The etch step (*O)2(*SiH)SiH + HCl(g) → (*O)2SiHCl + *SiH2 (HCl breaking the Si-Si dimer bond; O inserted in two of its back bonds) on Si(100)-(2×1), with one H on each dimer atom (1.18 nm² cell) was studied in r2SCAN+rVV10, where its zero-point vibrational energy correction to the barrier from the adsorbed state equals -0.04 eV, its zero-point energy correction to the transition-state energy, relative to the separated reactants equals -0.02 eV, its ZPE correction to E_ads before reaction equals 0.03 eV and its change in zero-point energy from the separated reactants to the product equals 0.07 eV.